1. weberite-type Y3TaO7 [C222_1, No. 20]: r²SCAN mean atoms-in-molecules (AIM) charge on Y 2.26 e, mean atoms-in-molecules (AIM) charge on Ta 3.04 e, mean atoms-in-molecules (AIM) charge on O -1.40 e
2. KSb [P2_1/c, No. 14]: HSE06 calculated smallest direct gap 1.25 eV, calculated band gap in the presence of spin-orbit coupling 1.18 eV, calculated minimum direct band gap with spin-orbit coupling 1.20 eV; vs measured: band gap 0.9 eV